[r²SCAN+rVV10] single Mo atom adsorbed on Ag(111): d_min(adatom–Ag) at the saddle point of the lowest-energy hopping path = 2.76 Å, perpendicular height at the transition state for the most favourable hop, referenced to the clean surface's highest atom = 2.21 Å, Bader charge at the saddle point of the lowest-barrier hop = 0.37 e, absolute Hirshfeld spin moment of the adatom at the saddle point of the easiest hop = 4.67 Bohr magnetons